Within HISS, O_i at the SiO2/Al0.25Ga0.75N interface for both polarities of Al0.25Ga0.75N (0.3 Å into the amorphous SiO2 from interface 2, the N face, (000-1), of Al0.25Ga0.75N against SiO2, bonded to 1 Ga + 1 O + 1 Si at charge +2, bonded to 1 Ga + 1 Si at charge -2) (remark: one site in one model; the defect moves or rebonds away from this site; not converged with the cell's size; an unsure charge correction; its depth differs with its charge; the same calculation in HSE06 missed its lab check) is found to have a transition level above valence band of Al0.25Ga0.75N (0/-2) of 2.41 eV.

a missing nitrogen atom with 2 added hydrogen atoms near the Al0.25Ga0.75N(0001)/Al2O3 interface (distance from interface 1 1.5 Å, within Al0.25Ga0.75N, (0001) Ga-face in contact with Al2O3) was studied in TASK (remark: one site in one model; its depth differs with its charge; the same calculation in HSE06 missed its lab check), where its transition level above valence band of Al0.25Ga0.75N (+3/+1) equals 1.53 eV.

an N dangling bond (backed by three Ga) with added Cl near the interface of Si3N4 on the polar faces of Al0.25Ga0.75N (1.0 Å into the Al0.25Ga0.75N from interface 2, the N face, (000-1), of Al0.25Ga0.75N against Si3N4) was studied in TASK (remark: one site in one model; a lower structure may be missing; the passivant also bonds to other atoms; the passivant doesn't stay bonded at the defect; the defect moves or rebonds away from this site; the same calculation in HSE06 missed its lab check), where its transition level above valence band of Al0.25Ga0.75N (0/-2) equals 1.40 eV.